Crystal & Case & Theory & Remark & Result \\
\hline
TiN(001)/amorphous HfO2/TiN(001) with an excess of 5.2 O atoms nm⁻² & Hf atom (bonded to 6 O at 2.05 to 2.19 Å; 3.0 Å from the defect's centre; 2.9 Å into the amorphous HfO2 from the electrode's outer plane) at an N vacancy (in the electrode's outer plane) in a stack & r2SCAN ΔSCF & atoms' shifts narrowly missed their lab check; one small model of the interface; the stack has a lower, rebuilt form; atoms move off their sites; the frozen core made Hf's shifts 21% too large in test molecules & Hf 4f core-level shift relative to the same atom in the defect-free structure -0.04 eV \\
baddeleyite-type hafnium dioxide & Zr–O complex (Zr_Hf–O_i), charge -2, atom: Hf with 8 O at 2.05 to 2.36 Å, 2.1 Å from the defect & r2SCAN ΔSCF & such values missed their lab check, which had only other elements; the frozen core may make Hf's shifts 10 to 20% too large & Hf 4f binding energy shift with respect to the pristine bulk -0.64 eV; initial-state contribution to the Hf 4f core-level shift relative to the perfect crystal -0.57 eV; final-state contribution to the Hf 4f core-level shift relative to the perfect crystal -0.07 eV \\